Calculated properties

Crystal & Space group & Functional & Result \\
\hline
La$_{2}$ZnMnO$_{6}$ & No. 148 & r²SCAN+U shifted to the HSE06 gap & refractive index at 589 nm (across c) 2.42; refractive index at 589 nm (along c) 2.36 \\
BaNiP$_{2}$O$_{7}$ & No. 2 & r²SCAN+U shifted to the HSE06 gap & refractive index at 589 nm (at 6° from b) 1.69; refractive index at 589 nm (at 19° from c) 1.70; refractive index at 589 nm (at 23° from a) 1.71 \\